Formula, Symmetry, Case, Theory, Remark, Result
In5Ga2P4As3, "Cm, No. 8", -, LDA, -, calculated ε(lowest unoccupied) − ε(highest occupied) 0.023 eV
Ge11C, "C2, No. 5", "neutral Ge self-interstitial (Ge_i), supercell of 24 atoms", PBEsol, -, calculated ε(lowest unoccupied) − ε(highest occupied) 0.000 eV
KIBr2, "R-3m, No. 166", "Te replacing Br (Te_Br), on 1 of 14 sublattice sites", HSE06, -, calculated ε(lowest unoccupied) − ε(highest occupied) 0.998 eV; total magnetic moment per cell 1 μB; maximum local spin moment 0.542 μB
tiemannite (HgSe), -, "In replacing Hg (In_Hg), on 1 of 16 sublattice sites", HSE06, -, calculated ε(lowest unoccupied) − ε(highest occupied) 0.000 eV
BaCu2GeS4, P3121, "neutral Cu vacancy, 24-atom cell", HSE06, -, calculated ε(lowest unoccupied) − ε(highest occupied) 0.000 eV
In3Ga3As4Sb2, Pm, -, HSE06, -, calculated ε(lowest unoccupied) − ε(highest occupied) 0.108 eV
Cr3AgO8, P-1, "Mo substituting for Cr (6-fold site), 1 in 9", PBEsol, doubtful: it relaxed to a cell whose proportions differ from the given one's by over 8%, calculated ε(lowest unoccupied) − ε(highest occupied) 0.000 eV
Ca5MnP4, "Cm, No. 8", "neutral Ca vacancy (V_Ca) (site 5 of 5), supercell of 30 atoms", PBEsol, not the ground state, calculated ε(lowest unoccupied) − ε(highest occupied) 0.000 eV
AuGaTe2, "I-42d, No. 122", "Hg replacing Ga (Hg_Ga), on 1 of 8 sublattice sites", HSE06, -, calculated ε(lowest unoccupied) − ε(highest occupied) 0.000 eV
GaAl6P6Sb, Cm, "Hg substituting for Al (site 4 of 6), 1 in 18", HSE06, -, calculated ε(lowest unoccupied) − ε(highest occupied) 0.000 eV
InGa5AlAs7, "R3m, No. 160", -, LDA, -, calculated ε(lowest unoccupied) − ε(highest occupied) 0.046 eV
Ga6N2P3As, "P3m1, No. 156", "Se replacing As (Se_As), on 1 of 4 sublattice sites", BEEF-vdW, "doubtful: the moment doesn't fit the electron count, so bands are partly filled on this k-mesh", calculated ε(lowest unoccupied) − ε(highest occupied) 0.000 eV
Sb4SSeTe4, "R3m, No. 160", "As replacing S (As_S), on 1 of 4 sublattice sites", optB86b-vdW, -, calculated ε(lowest unoccupied) − ε(highest occupied) 0.000 eV
Ga3AlAs2Sb2, "C2, No. 5", "neutral As vacancy (V_As) (next to 2 Al and 2 Ga), supercell of 48 atoms", r2SCAN, -, calculated ε(lowest unoccupied) − ε(highest occupied) 0.000 eV
wurtz-stannite Ag2CdSiS4, -, "Tl replacing Cd (Tl_Cd), on 1 of 4 sublattice sites", M08-HX, -, calculated ε(lowest unoccupied) − ε(highest occupied) 2.641 eV; total magnetic moment per cell 1 μB; maximum local spin moment 0.259 μB
WMo3Se8, Imm2, "neutral Mo interstitial, 24-atom cell", optB88-vdW, -, calculated ε(lowest unoccupied) − ε(highest occupied) 0.000 eV